[rSCAN] KAgTiF₆ (potassium silver titanium fluoride) [P312]: calculated band gap E_g = 2.83 eV
[PET-MAD-S 1.6 (machine-learned potential)] intermetallic RhIr₃ [Cmmm]: V/N = 14.1 Å³/atom
[DFT (PBEsol)] intermetallic Rh₃In [P6₃/mmc]: E_form = -0.14 eV per atom
[optB86b-vdW] Sr₂Ir₂GaGe (strontium iridium gallium germanide) [P4mm]: V/N = 22.9 Å³/atom
[DFT (PBEsol)] K₃CuAg₂C₆ (potassium copper silver carbide) [C2/m] (remark: doubtful: it relaxed to a cell whose proportions differ from the given one's by over 8%): average high-frequency dielectric constant = 3.673, directionally averaged long-wavelength refractive index = 1.917
[r2SCAN meta-GGA] In2MnMgF6 [Fm-3m]: E_form = -2.70 eV per atom
[r²SCAN+D3(BJ)] InAlS₃ (indium aluminum sulfide) [C2/m]: V/N = 23.1 Å³/atom
[DFT (PBEsol)] CaSr₂SbBrCl₂ [P4/mmm]: bulk modulus = 31 GPa
[DFT (PBEsol)] ScRhAu2 [P4/mmm]: (ρλ)_c = 55.86 10⁻¹⁶ Ω m²
[HSE06 hybrid DFT] intermetallic V₃Pd₆Zn₂Cd [Cmmm]: calculated band gap E_g = 0.00 eV
[HSE06 hybrid DFT] Ca₂MgCrO₆ (calcium magnesium chromium oxide) [I4/m]: E_form = -2.24 eV per atom
[DFT (PBEsol)] Ga₅InP₃Sb₃ [P3m1], at 2 GPa: V/N = 24.2 Å³/atom